Calculated properties

| crystal | space group | method | cohesive energy [eV/atom] | DOS at the Fermi level [per eV per atom] | γ_band [mJ/(mol K²)] | D_calc [g/cm3] |
|---|---|---|---|---|---|---|
| La4Mg3Al | #123 | r²SCAN | 3.25 | 0.82 | 15.44 | 4.46 |